Simulation summary

Ga₃PAsN (space group Imm2, no. 44); PET-OMAD-S (machine-learned potential) (remark: without LO-TO splitting); top optical phonon: 455 cm⁻¹
TiFe₄Pd (space group F4̄3m, no. 216); r2SCAN+SOC (remark: doubtful); density of states within about 0.2 eV of the Fermi level: 0.775 states/eV per atom; largest spin moment on one atom: 2.669 μB; largest orbital moment on one atom, in size: 0.049 μB
BaAg2SiSe3S (space group Cm); r2SCAN; mean electron mass: 0.20 electron masses
Y₃LuO₆ (space group P3m1, no. 156); vdW-DF2; calculated smallest direct gap: 4.605 eV
TaRhIrAl (space group Pmmm, no. 47); MACE-MPA-0 (machine-learned potential) (remark: without LO-TO splitting); top optical phonon: 281 cm⁻¹
HfSnS₄ (space group P3m1, no. 156), +1.5% biaxial strain in the (0001) plane; r2SCAN+D3(BJ); energy relative to the unstrained cell: 5.109 meV/atom; mean in-plane stress, positive in tension: 2.432 GPa
Co₂NiCu₃Zn₃Al₃ (space group Cmm2, no. 35); PBEsol; bulk modulus: 148 GPa
RbCa₂Cl₅ (space group Immm, no. 71); LDA; calculated band gap: 4.43 eV
KInRuH₆ (space group P312, no. 149); HSE06; energy of formation: -0.21 eV per atom
Sr₂Ag (space group Pnnm, no. 58), at 4 GPa; AM05; volume: 35.2 Å³ per atom
Ir5Pt (space group Cmmm), -1% biaxial strain in the (001) plane; PET-MAD-S 1.6 (machine-learned potential); lowest optical phonon at the zone centre (negative if imaginary): 100.1 cm⁻¹
Sc₄AlGa₃ (space group Cm, no. 8); r2SCAN; density of states within about 0.4 eV of the Fermi level: 0.806 states/eV per atom; highest zone-centre vibration of the computed cell: 345.7 cm⁻¹